diamond cubic Si (Fd-3m), B on Si's site next to In on Si's site, in its lowest form at each charge by HSE06 hybrid DFT (remark: the pair may not be bound) -> change in formation energy at a hydrostatic volume change of -1.5% (charge -2, Fermi level at the valence band top) -57 meV, change in formation energy at a hydrostatic volume change of +1.5% (charge -2, Fermi level at the valence band top) 51 meV, change in formation energy at -2% biaxial strain in the (001) plane in the most favourable orientation (charge -2, Fermi level at the valence band top) -295 meV, change in formation energy at +2% biaxial strain in the (001) plane in the most favourable orientation (charge -2, Fermi level at the valence band top) -259 meV, change in formation energy at -1% strain under uniaxial stress along [110] in the most favourable orientation (charge -2, Fermi level at the valence band top) -177 meV, change in formation energy at +1% strain under uniaxial stress along [110] in the most favourable orientation (charge -2, Fermi level at the valence band top) -66 meV
bare a-InGaZnO4, C atom (bonded to 3 H and Al; C-Al 2.03 Å) of intact adsorbed AlMe3, coverage 0.86 per nm² by r2SCAN on r2SCAN+rVV10 geometries (remark: one small patch, and a learned potential made the glass; at best metastable, as a reacted form is lower) -> Bader charge of C (ground state) -0.62 e, Bader charge of C (with the core hole, counting its charge) -1.35 e, adsorbate's gain of Bader electrons with the core hole (which overstates the charge transfer) 0.20
amorphous MoO3 with 4.1 OH/nm² (model of the native oxide on Mo), reaction O-H* + MoOF4 → O-MoOF3* + HF, 1.46 nm² cell by rev-vdW-DF2//r2SCAN+rVV10 (remark: not checked against measurements; one patch of a glass that a learned potential made; other bonds change too; the product isn't quite the equation's) -> reaction energy (from the separated reactants to the separated products) 0.25 eV
hydrogen-free a-SiOC containing 9 at.% carbon (Si42C10O64 cell), reaction Si-C + H2O → Si-OH + H-C of one molecule with one Si-C bond, at one 1.87 Å bond picked as typical, with the attacked Si bonded to 2 O and 2 C, and the leaving C to 4 Si at angles of 101°, 105° and 127° to the bond by r2SCAN+rVV10 (remark: not checked against measurements; the glass is a bond-switching model) -> energy of the molecule beside the bond before it reacts (relative to the free gas and the empty glass) 0.00 eV
benzotriazole adsorbed on Ru(0001), with a quarter layer of O in hcp hollows (2×2), coverage 0.99 per nm², intact by vdW-DF2 (remark: not checked against measurements) -> adsorption energy (negative if bound) -1.08 eV
AlMe3 adsorbed on TiN(111), with a full layer of F in the places of the next N, coverage 1.08 per nm², intact by r2SCAN+rVV10 (remark: an idealized termination) -> net Bader charge on the adsorbate 0.05 e, work function change on adsorption 0.53 eV
Al3YN4 (Cm), Mg(Y), an ordered alloy by r2SCAN with HSE06 band edges (remark: this method missed its lab check on levels) -> zero phonon line (electron capture at charge 0) 2.53 eV, relaxation energy (electron capture at charge 0) 0.67 eV, mean phonon energy (electron capture at charge 0) 67 meV, lower bound on the Huang Rhys factor (electron capture at charge 0) 9.9, classical barrier to nonradiative capture (electron capture at charge 0) 1.30 eV, emission width at 300 K (electron capture at charge 0) 0.54 eV
AlMe2Cl adsorbed on 4H-SiC(0001), with one OH on each top Si atom, coverage 1.02 per nm², intact by r2SCAN+rVV10 (remark: not checked against measurements; an idealized termination; counts from the monomer, though the vapour can be largely dimers) -> adsorption energy (negative if bound) -1.03 eV
wurtzite AlN (P63mc), Ge(N), charge +2, spin 3/2, about C3v symmetry, nucleus: Al with 3 N at 1.84 Å and 1 Ge at 2.40 Å, 2.4 Å from the atom with the most spin, mean of 3 alike by PBEsol on HSE06 geometries -> quadrupole coupling eQVzz/h of ²⁷Al 16.1 MHz, net spin on the atom (in its Voronoi cell) 0.160 electrons
corundum-type Ga2O3, Ge(Ga), charge +1, no free-carrier scattering, 1e20 defects/cm³, averaged over directions by PBEsol (partly with r2SCAN force constants) + T-matrix and Boltzmann transport (remark: the same calculation in r2SCAN missed its lab check on dopants that give free carriers; the defect's scattering is probably a little low) -> lattice thermal conductivity at 300 K (free paths limited by boundaries to 20 nm) 5.64 W/(m K), lattice thermal conductivity at 300 K (free paths limited by boundaries to 100 nm) 8.69 W/(m K), lattice thermal conductivity at 300 K (free paths limited by boundaries to 1000 nm) 12.7 W/(m K)
silicon on the Ru sublattice at the Σ3 (111)[1-10] symmetric tilt grain boundary in RuAl with the CsCl structure, 1.62 solute atoms per nm² by PBEsol + Landauer transport (remark: the same calculation in r2SCAN missed its lab check on pure metals' clean boundaries; may not be converged) -> specific resistance added to the clean boundary's 0.36 fΩ m², specific resistance 1.86 fΩ m², mean electron reflection probability 72.1 %, Landauer conductance per area 0.3876 ×10¹⁵ S/m²
the aqueous reaction H3PO4 + Si(OH)2(CH2Cl)(OSiH3) → Si(OH)2(CH2Cl)(OP(O)(OH)2) + SiH3(OH), undissociated molecules at 1 mol/L in pure water, no explicit solvent by ωB97M-V/SMD//B3LYP-D4 (remark: checked against only a few measurements) -> Gibbs energy of reaction at 25 °C 10.9 kJ/mol, electronic energy of reaction 7.5 kJ/mol
hydroxylated α-Al2O3(0001) slab carrying 15.3 bridging OH groups per square nanometer of surface, C atom (bonded to 3 H and Zn; one of 2 alike) of intact adsorbed ZnMe2, coverage 0.73 per nm² by r2SCAN ΔSCF on r2SCAN+rVV10 geometries (remark: not checked against measurements) -> core-level C 1s binding-energy shift (relative to C bonded to 3 H and Zn in gaseous ZnMe2) -1.62 eV, initial-state part of the C 1s shift (relative to C bonded to 3 H and Zn in gaseous ZnMe2) -0.64 eV, final-state (screening) part of the C 1s shift (relative to C bonded to 3 H and Zn in gaseous ZnMe2) -0.98 eV
a-GaZnO (Ga:Zn = 1:2), O atom (bonded to 1 Ga and 3 Zn; 3.01 Å from the defect) at interstitial H (charge -1; as a hydroxyl; nearest metals Zn at 2.5 Å, Zn at 2.7 Å, Zn at 2.8 Å, Ga at 2.9 Å and Ga at 3.0 Å) by r2SCAN meta-GGA (remark: such values missed their lab check; a learned potential made the glass; it may ionize in a larger cell; metals trap two of the electrons, and in HSE06 such forms are almost never as stable as charge +1) -> quadrupole coupling C_Q of ¹⁷O -1.74 MHz, field-gradient asymmetry η 0.86
0.5 ML O(3-fold hollow)/Mo(110)-(2×1), Cl atom (in Cl4Ta; bonded to Ta, and to Mo of the surface) of reacted TaCl5 (split into Cl4Ta (on Mo and O) and Cl (on Mo)), coverage 0.89 per nm² by PBEsol ΔSCF on r2SCAN+rVV10 geometries (remark: not checked against measurements; other products may be lower) -> core-level Cl 2p3/2 binding-energy shift (relative to Cl bonded to Ta in gaseous TaCl5, the mean over its unlike such atoms, after adding the adsorbate-free surface's work function) -1.80 eV
RuTiGe (Ima2), r2SCAN structure, axes c < a < b by r2SCAN meta-GGA -> ballistic conductance per area (across the (001) plane) 0.134 ×10¹⁵ S/m², ballistic conductance per area (across the (100) plane) 0.246 ×10¹⁵ S/m², ballistic conductance per area (across the (010) plane) 0.100 ×10¹⁵ S/m², ballistic conductance per area (across the (110) plane) 0.225 ×10¹⁵ S/m², ballistic conductance per area (across the (101) plane) 0.199 ×10¹⁵ S/m², ballistic conductance per area (across the (011) plane) 0.134 ×10¹⁵ S/m²